First-principles data

According to DFT (r2SCAN), P_Se (site 1 of 2) in YCu2BiO2Se2 (#99) (1/8 substitution) has a substitution energy E_sub of 1.0 eV. At the PET-MAD-S 1.6 (machine-learned potential) level, Sn_Zn (8-fold site) in BaMg6Zn4 (#187) (1/12 substitution) shows a substitution energy E_sub of -0.6 eV. At the r²SCAN+SOC level, Hf substituting for Au in B11 TiAu (P4/nmm) (1 in 16) (remark: doubtful: it includes the strain energy of another functional's geometry) shows a substitution energy E_sub of 1.5 eV. At the BLYP level, In_Al in Mg2RhAl4Ge2 (#12) (1/16 substitution) (remark: doubtful: it includes the strain energy of another functional's geometry) shows a substitution energy E_sub of 1.2 eV. According to DFT (LDA), Mg substituting for Ag in Na2AgSbCl6 (R3) (1 in 4) (remark: doubtful: it includes the strain energy of another functional's geometry) has a substitution energy E_sub of -1.8 eV. At the DFT (r2SCAN) level, N_Se (3-fold site) in Chevrel-phase Mo3Se4 (1/16 substitution) shows a substitution energy E_sub of 1.3 eV. At the MACE-MPA-0 (machine-learned potential) level, Re_Zn in stannite Cu2ZnGeS4 (#121) (1/5 substitution) shows a substitution energy E_sub of 3.0 eV. At the hybrid DFT (HSE06) level, F_O in IrO2 (#205) (1/16 substitution) shows a substitution energy E_sub of -0.5 eV.